tetragonal ordered CaSn0.5Si0.5As2 in I-4 by r2SCAN+rVV10 -> calculated band gap 1.23 eV
orthorhombic thorium digermanide (111) surface in Cmcm by r²SCAN -> E_vac − E_F 3.48 eV